{"compound": "Ti₂Cu₂MnF₁₄", "space_group": "Cm", "method": "PBE+U", "total magnetic moment per atom [μB/atom]": 0.26}
{"compound": "Ba3ZrSn2O9", "space_group": "P4/mmm", "system": "+1% uniaxial strain along [001]", "method": "rigid-ion Morse (force field)", "elastic strain energy [meV atom⁻¹]": 1.088, "axial stress under uniaxial loading (tensile positive) [GPa]": 2.410}